| Crystal | Space group | Method | Result |
|---|---|---|---|
| Mg3Ni2Ge2 | #57 | r²SCAN | formation energy -0.3 eV per atom |
| Rb2Y2ZrS6 | #12 | r2SCAN+rVV10 | field gradient Vzz (Rb) -5.99 ×10²¹ V/m²; field gradient's asymmetry (Rb) 0.12; quadrupole coupling size (Rb) 19.3 MHz; highest NQR line (Rb) 9.69 MHz; field gradient Vzz (Y) 1.96 ×10²¹ V/m²; field gradient's asymmetry (Y) 0.13 |